Simulation summary

Formula & System & Method & Remark & ΔE_mix vs. isostructural 2D ZrTe2 and 2D ZrS2 [meV per atom] \\
\hline
S2 Te4 Zr3 & sheet & DFT (PBE) & doubtful: it includes the strain energy of another functional's geometry & 7.115 \\